Computed values

When a surface O atom (bonded to 3 Zr, and to C of the adsorbate; 0.3 Å below the adsorbate-free surface's top heavy atom) beside intact adsorbed HCOOH on bare monoclinic ZrO2(-111) (coverage 0.75 per nm²) is calculated with r2SCAN+rVV10 (remark: at best metastable, as a reacted form is lower), the shortest O–Zr bond length is 2.23 Å, the distance from O to its farthest bonded Zr neighbor is 2.50 Å and the interatomic distance of the O-C bond (substrate to adsorbate) is 1.41 Å.